Computed values

## CuGeSSe (Pm)
rev-vdW-DF2 results
average volume per atom: 19.3 A^3/atom

## ordered Ge₀.₅Sn₀.₅C (P6̄m2)
rev-vdW-DF2 results
lowest zone-center optical phonon frequency (negative if imaginary): -194.4 cm-1